| compound | space group | functional | remark | energy of formation [eV/atom] | expt. |
|---|---|---|---|---|---|
| ScFe₂Pt₉ | P4/mmm | DFT (LDA) | not the ground state | -0.44 | - |
| Ba₂CaRuFe₂O₉ | P3̄m1 | r²SCAN+rVV10 | - | -2.23 | - |
| La2Pt8NiPd | P-6m2 | DFT-HSE06 | - | -0.80 | - |
| Li₂PbMnCl₆ | R3̄ | DFT-PBEsol | - | -1.41 | - |
| Y₂Pd₄Sn | R3̄m | WC | doubtful: it includes the strain energy of another functional's geometry | -0.81 | - |
| β-PbO₂ | - | optB88-vdW | - | -0.91 | formation enthalpy = -66.3 kcal/mol, or -0.958 eV/atom (298 K) |
| TiW₆ | R3̄ | optB88-vdW | doubtful: it includes the strain energy of another functional's geometry | -0.07 | - |
| Ni₂Pt₂Al₃Si₅ | Fmm2 | OFR2 | doubtful: it includes the strain energy of another functional's geometry | -0.59 | - |
| CdCoOS | P4/nmm | DFT-r2SCAN | doubtful | -0.74 | - |
| MgSe2 | C2/m | DFT-r2SCAN | doubtful: it relaxed to a cell whose proportions differ from the given one's by over 8% | -0.88 | - |
| TiMo2SiC4 | P3m1 | DFT-r2SCAN | - | 0.08 | - |
| Ta₂Nb₄VN₇ | P6̄m2 | SevenNet-0 (machine-learned potential) | - | -0.96 | - |